Calculated properties

Crystal & Space group & System & Functional & Remark & Result \\
\hline
Ga$_{6}$NP$_{5}$ & P3m1 & neutral $\mathrm{V_{Ga}}$ (site 3 of 6), 48-atom cell & DFT (r2SCAN) & - & mean radial shift ⟨Δr⟩ of the defect's first neighbours (negative if inward) -0.117 Å; maximum displacement of a host atom from its unrelaxed position 0.159 Å \\
Cd$_{4}$MnS$_{4}$Se & I-4 & $\mathrm{P_{S}}$, 25% P & hybrid DFT (HSE06) & - & calculated maximum bandgap in the neighbourhood of the Fermi energy 0.658 eV; calculated HOMO-LUMO gap 0.363 eV; net μ$_{spin}$ per cell 4 Bohr magnetons; largest local magnetic moment (spin contribution) 4.162 Bohr magnetons \\
Co$_{8}$In & I4/mmm & (001) slab, 5.3 Å film & DFT (PBEsol) & - & magnetic moment 1.50 Bohr magnetons per atom \\
A15 Nb$_{3}$Al & Pm-3n & - & PET-MAD-S 1.6 (machine-learned potential) & - & volume 17.5 Å3/atom \\
IrPTe & Pca2$_{1}$ & (010) slab, 12.1 Å film & hybrid DFT (HSE06) & - & valence band maximum below the vacuum level 5.38 eV \\
LiCl$_{2}$ & P-1 & $\mathrm{Mg_{Li}}$, 1 in 8 & vdW-DF-cx & doubtful: it includes the strain energy of another functional's geometry & ΔE$_{sub}$ -0.76 eV \\
Y3Rh9Sn3Si2 & P-62m & Lu substituting for Y, 1 in 6 & MS-B86bl & doubtful: it includes the strain energy of another functional's geometry & ΔE$_{sub}$ -0.01 eV \\
In$_{2}$Ga$_{2}$AlN$_{5}$ & C2 & (100) slab, 3.7 Å film & hybrid DFT (HSE06) & - & calculated bandgap energy 2.01 eV \\
Cd$_{7}$STe$_{6}$ & R3m & - & DFT (r2SCAN) & - & cell length a 4.570 Å; unit-cell edge length c 78.37 Å \\
Au$_{4}$InSnSb$_{2}$ & I4/mmm & - & DFT (r2SCAN) & - & volume 23.1 Å3/atom \\
Y6ScGaN8 & R-3m & neutral Y vacancy (site 2 of 3), 48-atom cell & vdW-DF2 & doubtful: the moment doesn't fit the electron count, so bands are partly filled on this k-mesh & net μ$_{spin}$ per cell 2.253 Bohr magnetons; largest local magnetic moment (spin contribution) 0.301 Bohr magnetons \\
CaCuPtGe$_{2}$ & I-4m2 & - & r2SCAN+SOC & - & DOS near E$_{F}$ (about ±0.2 eV) 0.431 states/eV per atom \\